{"formula": "Fe_1 on monolayer WS2", "xc": "PBEsol", "remark": "the same calculation in r2SCAN+rVV10 missed its lab check on barriers", "lowest hopping diffusion barrier [eV]": 0.999}
{"formula": "individual Ge adatom on the (2×1) reconstruction of Si(100) with all dimer atoms singly Cl-terminated", "xc": "r2SCAN+rVV10", "remark": "this method missed its lab check on barriers; a lower site may have been missed; the adatom is metastable, as it's lower once it enters or rearranges the surface; it may sink or react before it hops; may depend on the cell and k-mesh", "lowest hopping diffusion barrier [eV]": 1.206}
{"formula": "a single Ge adatom on bare NiSi(010), in the setting Pnma, whose b is the shortest axis", "xc": "RPBE", "remark": "the same calculation in r2SCAN+rVV10 missed its lab check on barriers; probably depends on the cell's size; the thin slab distorts; the surface is metastable, as it has a lower form", "lowest hopping diffusion barrier [eV]": 0.718, "adatom migration barrier for hopping in the second most favourable direction [eV]": 0.902}
{"formula": "a single V adatom on Ir(100)", "xc": "PBEsol", "remark": "the same calculation in r2SCAN+rVV10 missed its lab check on barriers", "lowest hopping diffusion barrier [eV]": 1.088, "adatom–surface atom exchange barrier, Eex [eV]": 1.356}
{"formula": "single Co adatom on the Al(111) surface alloy with 25 at.% In in the outermost layer", "xc": "r2SCAN+rVV10", "remark": "not checked against measurements; the adatom is metastable, as it's lower once it enters or rearranges the surface; functionals disagree on its spin; the added element's arrangement is assumed", "lowest hopping diffusion barrier [eV]": 0.696, "adatom–surface atom exchange barrier, Eex [eV]": 0.602}
{"formula": "Fe_1 on monolayer MoSe2", "xc": "HSE06//r2SCAN+rVV10", "remark": "the same calculation in r2SCAN+rVV10 missed its lab check on barriers; assumes that the spin changes freely along the path", "lowest hopping diffusion barrier [eV]": 0.106}
{"formula": "single Co adatom on the Cu(111) surface alloy with 25 at.% Pb in the outermost layer", "xc": "PBEsol", "remark": "not checked against measurements; the added element's arrangement is assumed", "lowest hopping diffusion barrier [eV]": 0.627, "adatom–surface atom exchange barrier, Eex [eV]": 1.091}
{"formula": "chlorine adatom on rhodium (100)", "xc": "r2SCAN+rVV10", "remark": "this method missed its lab check on barriers; the program warned about an electronic state", "lowest hopping diffusion barrier [eV]": 0.240}